antipolar Pbca ZrO2 (011) slab in vacuum (12 cation layers), pristine surface, indexed using lattice parameters 10.1, 5.3 and 5.1 Å
functional: r²SCAN+rVV10
remark: the same calculation in HSE06 missed its lab check; the k-mesh can miss a band edge
ionisation energy from the bulk band edge (mean of both faces): 6.79 eV

free-standing (110) slab of tetragonal (P42/nmc) Hf0.5Zr0.5O2 with 8 cation layers, indexed on a 3.6 × 3.6 × 5.2 Å cell, Hf and Zr in alternate planes, in-plane lattice relaxed, with areas as cut, bare
functional: one-shot HSE06 on r²SCAN+rVV10 orbitals and geometries
remark: not checked against measurements; the k-mesh can miss a band edge
mean IE of the two faces: 8.41 eV
electron affinity averaged over both surfaces: 3.16 eV
calculated bandgap (counting any surface states): 5.26 eV

antipolar Pbca HfO2 (001) slab in vacuum (6 cation layers), O exchanged for NH on both surfaces at 2 per 52 Å² each, indexed to lattice parameters 10.0, 5.2 and 5.0 Å
functional: one-shot HSE06 on r²SCAN+rVV10 orbitals and geometries
remark: this method missed its lab check; sensitive to the arrangement of H; the k-mesh can miss a band edge
ionisation energy from the bulk band edge (mean of both faces): 7.59 eV